Computed values

| Compound | System | Functional | Remark | log10 of the forward rate constant (s⁻¹) at 25 °C, starting from the adsorbed reactant | log10 of the forward rate constant (s⁻¹) at 250 °C, starting from the adsorbed reactant | log10 of the forward rate constant (s⁻¹) at 600 °C, starting from the adsorbed reactant |
|---|---|---|---|---|---|---|
| α-cristobalite SiO$_{2}$ cut along the (101) plane and hydroxylated to 4.9 Q³ Si–OH groups per nm² | etch step (*NH)SiF2(CH3) + HF(g) + H2O(g) → *NH2 + H2O(g) + SiF3(CH3)(g) (HF breaking the last Si-N back bond, with H2O as the proton's relay), 1.63 nm² cell | transition-state theory on rev-vdW-DF2//r2SCAN+rVV10 | r2SCAN+rVV10 missed its lab check on barriers; the products lie above the transition state | 1.5 | 5.8 | 8.0 |
| Ge(110):H (1 H per top Ge) | etch step (*Ge)(*GeH)2Ge(OH) + H2O(g) + H2O(g) → (*Ge)(*GeH)Ge(OH)2 + *GeH2 + H2O(g) (H2O breaking the Ge-Ge chain bond, with a second H2O as the proton's relay), 1.36 nm² cell | transition-state theory on r2SCAN+rVV10 | this method missed its lab check on barriers; a lower path may exist | -25.1 | -9.5 | -1.3 |